ωB97M(2) with measured sublimation enthalpies and rev-vdW-DF2's formation energy of the solid gives the reaction Co(tmeda)Cl2(g) + 3 Al(C2H5)3(g) → CoAl(s) + 2 AlCl(g) + 11 C2H4(g) + 2 HCN(g) + 15/2 H2(g) (tmeda: tetramethylethylenediamine) (remark: the same calculation in ωB97M-V missed its lab check) an enthalpy change of the reaction at 298 K of 12.83 eV.
ωB97M(2) with measured sublimation enthalpies and rev-vdW-DF2's formation energy of the solid predicts that the net deposition reaction 5 Ti(CH<sub>3</sub>CH(CH<sub>3</sub>)O)4(gas) + 3 Si<sub>2</sub>H<sub>6</sub>(gas) = Ti<sub>5</sub>Si<sub>3</sub>(solid) + 20 CH<sub>3</sub>C(CH<sub>3</sub>)O(gas) + 13 H<sub>2</sub>(gas) + 3 SiH<sub>4</sub>(gas) (remark: the same calculation in ωB97M-V missed its lab check) has an enthalpy change of the reaction at 298 K of 24.83 eV.
CCSD(T) with measured sublimation enthalpies predicts that the reaction MoCp2Cl2(g) + 5/4 (CH3)2NNH2(g) → Mo(s) + 7/4 CpH(g) + 5/4 CH3NCH2(g) + 5/4 HCN(g) + 2 HCl(g) has an enthalpy change of the reaction at 298 K of 2.11 eV.
ωB97M(2) with measured sublimation enthalpies gives the reaction Pt(CH3)3Cp(g) + 8 HCOOH(g) → Pt(s) + 16 CO(g) + 15 H2(g) (remark: the same calculation in ωB97M-V missed its lab check) an enthalpy change of the reaction at 298 K of 11.12 eV.
ωB97M(2) with measured sublimation enthalpies gives the reaction Rh(hfac)(CO)2(g) + 1/2 N2H4(g) → Rh(s) + 2 CF3CHO(g) + HCN(g) + 2 CO(g) (hfac: hexafluoroacetylacetonate) (remark: the same calculation in ωB97M-V missed its lab check) an enthalpy change of the reaction at 298 K of 2.13 eV.
CCSD(T) with measured sublimation enthalpies and rev-vdW-DF2's formation energy of the solid gives the reaction ScCp3(g) + 3 Al(CH3CH(CH2)CH3)3(g) → Al3Sc(s) + 3 CpH(g) + 3 CH3CH(CH3)CH3(g) + 6 CH3C(CH2)CH3(g) an enthalpy change of the reaction at 298 K of 3.69 eV.
ωB97M(2) with measured sublimation enthalpies and rev-vdW-DF2's formation energy of the solid predicts that the reaction 5 Mo(N(CH3)2)4(g) + Si3H8(g) → Mo5Si3(s) + 14 HN(CH3)2(g) + 6 CH3NCH2(g) (remark: the same calculation in ωB97M-V missed its lab check) has an enthalpy change of the reaction at 298 K of -7.38 eV.
CCSD(T) with measured sublimation enthalpies gives the reaction 6 AlH3(N(CH3)3)(g) + WCl6(g) → W(s) + 6 AlCl(g) + 6 N(CH3)3(g) + 9 H2(g) an enthalpy change of the reaction at 298 K of 3.16 eV.